{"formula": "MnNi3Sn2", "sg": "P-3m1", "case": "(11-20) surface", "xc": "r²SCAN", "r2SCAN molecular adsorption energy of CO2 [eV]": -0.15}